Ni6Mn5Fe (C2/m) by HSEsol => net magnetization 2.16 μ_B/atom
RbKNaCuF6 (F-43m) by PBEsol+U => net magnetization 0.20 μ_B/atom
GdOs2 (P63/mmc) by PBEsol+SOC => net magnetization 2.27 μ_B/atom [measured: saturation moment per atom 2.23 μB (MgZn2 type, 0 K)]
Co2FeNi (Pmm2) by WC => net magnetization 1.57 μ_B/atom
Mn8N, (111)-oriented film, about 8 Å thick by HSE => net magnetization 3.09 μ_B/atom
(10-10) MnPdS2 surface (R-3m), 4.5 Å film by HSE => net magnetization 0.95 μ_B/atom
(001) Fe2Ir surface (Cmcm), 10.1 Å film by r²SCAN (remark: not the ground state) => net magnetization 2.05 μ_B/atom
RuCoAl (Cmcm), (001) surface, 4.2 Å film by GGA-PBEsol => net magnetization 0.75 μ_B/atom
(110) Co4Pt5Cu surface (P4/mmm), 7.6 Å film by r²SCAN => net magnetization 1.02 μ_B/atom
DyNiSb2 (P4/nmm) by r²SCAN => net magnetization 1.16 μ_B/atom
FeBi2F8 (C2/m), (110) surface, 11.5 Å film by r2SCAN+rVV10 => net magnetization 0.36 μ_B/atom
Rh2Ni3, (0001)-oriented film, about 10 Å thick ({111} on the underlying cubic axes), with Co for the outermost Ni by LDA => net magnetization 1.13 μ_B/atom
(001) TiVGe surface (P4/nmm), 7.0 Å film by r2SCAN+SOC => net magnetization 0.51 μ_B/atom
BaSrUCoO6 (F-43m) by r²SCAN => net magnetization 0.30 μ_B/atom
(11-20) GdCuGe surface (P63/mmc), 8.4 Å film by SOGGA => net magnetization 2.35 μ_B/atom
RbCoBiCl6 (P312), (11-20) surface, 10.0 Å film by r2SCAN+rVV10 => net magnetization 0.33 μ_B/atom